{"formula": "Y2SSeH2", "sg": "P-3m1, trigonal", "case": "(11-20) facet, film 5.6 angstroms in thickness", "xc": "hybrid DFT (HSE06)", "surface energy [J/m2]": 1.1}
{"formula": "Ta5Fe", "sg": "P4/mmm, tetragonal", "case": "(110) facet, film 6.7 angstroms in thickness", "xc": "vdW-DF-cx", "remark": "doubtful: it includes the strain energy of another functional's geometry", "surface energy [J/m2]": 3.1}
{"formula": "Ti4TaRu5", "sg": "P4/mmm, tetragonal", "case": "(110) facet, film 8.7 angstroms in thickness", "xc": "vdW-DF3-opt2", "remark": "doubtful: it includes the strain energy of another functional's geometry", "surface energy [J/m2]": 2.7}
{"formula": "CaHg2", "sg": "P6/mmm, hexagonal", "case": "(11-20) facet, film 4.9 angstroms in thickness", "xc": "HSEsol", "remark": "doubtful: it includes the strain energy of another functional's geometry", "surface energy [J/m2]": 0.8}